Simulation summary

Compound; Symmetry; Case; Method; Remark; Result
CaAs2O6; P-31m; -; HSEsol; -; volume per atom 11.2 Å^3/atom
YCo2Al; Pmma; -; r²SCAN; the magnetic order is undecided; "maximum local magnetic moment 1.89 μ_B; magnetic polarization J 0.56 T; unsigned degree of spin polarisation at E_F 30 %; energy of the lowest non-ferromagnetic order relative to the ferromagnetic state 1 meV per magnetic atom"
ordered WTe1.5Se0.5; No. 31; -; HSE06; -; theoretical band gap 0.00 eV
orthorhombic CoSe2; Pnnm; -; r²SCAN+rVV10; -; magnetic moment 0.33 μB/atom
BiOF; Pbcm; -; r²SCAN+D4; -; magnetic moment 0.00 μB/atom
lead gallium fluoride PbGaF7; No. 74; -; r²SCAN+rVV10; -; electron effective mass m* 0.76 m0
Zr4Bi4BaRb5CsO18; No. 156; -; r²SCAN; -; enthalpy of formation -2.38 eV per atom
θ-Al2O3; C2/m; -; HSE06; -; magnetic moment 0.00 μB/atom
Y3Sc3MoSb2; P-62m; (10-10) surface; r²SCAN; -; specific surface energy 1.05 J m⁻²
Ni2SbTe; No. 187; -; r²SCAN; -; magnetic moment 0.00 μB/atom
scandium hafnium carbide Sc6Hf3C8; No. 162; -; r²SCAN; -; magnetic moment 0.00 μB/atom
Zr2Si3Se; No. 63; -; r²SCAN; -; "D_calc 5.40 g/cc; decomposition energy ΔE_d (compound minus competing phases) 3 meV atom⁻¹; E_coh 5.58 eV per atom; density of states at the Fermi level 0.18 per eV per atom"